Simulation summary

compound & space group & case & functional & remark & result \\
\hline
PtO & Fm-3m & - & HSE06 & - & density of states N(E) averaged over approximately E$_F$ ± 0.2 eV 0.440 states/eV per atom; avg. Fermi velocity v$_F$ 10.02 10⁵ m/s \\
AlB2-type uranium disilicide & - & - & r²SCAN & doubtful: the cell isn't fully relaxed & density of states N(E) averaged over approximately E$_F$ ± 0.2 eV 1.193 states/eV per atom; avg. Fermi velocity v$_F$ 2.143 10⁵ m/s; degree of spin polarisation around E$_F$ 56.43 %; maximum local spin moment 2.010 μ_B \\
Ta$_2$SnS$_4$Te$_2$ & P3m1 & - & r²SCAN+D3(BJ) & - & formation energy per atom -0.76 eV per atom \\
Fe$_4$Co$_2$PtNi$_3$ & Amm2 & - & vdW-DF2 & doubtful: it includes the strain energy of another functional's geometry & formation energy per atom 0.00 eV per atom \\
Mo$_2$ReSnS$_8$ & Pmm2 & Pmm2-type order, 0% pairs of dissimilar atoms & rVV10 & - & density of states N(E) averaged over approximately E$_F$ ± 0.4 eV 0.140 states/eV per atom; energy difference ΔE with respect to the Pmm2 arrangement having 57% dissimilar-atom pairs -69.80 meV atom⁻¹ \\
CuTeAsSe & R3m & - & HSE06 & - & calculated min. direct gap 0.872 eV \\
Ag3Sn4 & R-3m & - & vdW-DF2 & doubtful: the k-mesh, or the interpolation on it, may be too coarse & density of states N(E) averaged over approximately E$_F$ ± 0.2 eV 0.420 states/eV per atom \\
PbLa2Se3 & P-3m1 & - & BLYP & - & formation energy per atom -1.54 eV per atom \\
CoIn$_2$ & Fddd & - & AM05 & - & density of states N(E) averaged over approximately E$_F$ ± 0.4 eV 0.950 states/eV per atom \\
Cu$_2$CdSiSe$_2$Te$_2$ & Fmm2 & - & r²SCAN & - & direction-averaged hole mass m$_h$ (harmonic mean) 0.274 m₀ \\
SrSiF & R$\bar{3}$m & - & LDA & without LO-TO splitting & top zone-centre optical mode 422 cm-1 \\
ZrMo3 & Immm & on the lattice of TiMo3 & r²SCAN & - & mean nearest-neighbor separation 2.692 Å; mean distance between the zirconium site and the 14 closest atoms 2.914 Å \\
Si$_3$CSe$_8$ & C2 & - & DD-PBE0 & - & calculated VBM–CBM gap 2.70 eV \\
RuCo$_2$NiAl$_2$ & P3m1 & - & HSE06 & - & V/N 12.3 Å³ per atom \\
Mg2RuH6 & Fm-3m & at 3 GPa & r²SCAN & - & electron band mass 0.72 m₀ \\
SbNO$_2$F$_6$ & Cmmm & - & rev-vdW-DF2 & doubtful & direction-averaged hole mass m$_h$ (harmonic mean) 4.532 m₀ \\
HfMo$_6$P$_4$ & P$\bar{6}$m2 & at 6 GPa & PBEsol & - & V/N 14.1 Å³ per atom \\
Bi2Te3-type In2Te3 & R-3m & - & r²SCAN+rVV10 & - & density of states N(E) averaged over approximately E$_F$ ± 0.2 eV 0.227 states/eV per atom; ΔE (vs. F$\bar{4}$3m phase) -6.93 meV atom⁻¹ \\
ordered Cd$_{0.5}$Hg$_{0.5}$S$_{0.25}$Se$_{0.75}$ & P3m1 & - & PBEsol & - & bulk modulus B 53 GPa \\
monoclinic BaBiO3 & C2/m & - & PBEsol & - & calculated VBM–CBM gap 0.00 eV \\
Zn3FeS4 & I-42m & - & MACE-MPA-0 (machine-learned potential) & - & G$_{Hill}$ 25.14 GPa; Hill Young's modulus E$_H$ 67.28 GPa; elastic stiffness constant C$_{11}$ 88.04 GPa; elastic stiffness constant C$_{12}$ 60.78 GPa; elastic stiffness constant C$_{13}$ 60.28 GPa; elastic stiffness constant C$_{33}$ 85.44 GPa \\
Ca$_3$Mg$_6$Sb$_2$PAs$_3$ & P31m & - & r²SCAN & - & direction-averaged hole mass m$_h$ (harmonic mean) 0.296 m₀ \\
Ca$_4$FeNi$_2$C$_5$ & C2/m & (001) in-plane biaxial strain of +1.5% & HSE06 & not the ground state; doubtful & elastic strain energy 2.737 meV atom⁻¹; mean in-plane stress σ$_∥$ (positive = tensile) 1.653 GPa \\
LiTaSe$_3$ & R3c & - & QSGW & - & calculated VBM–CBM gap 1.19 eV \\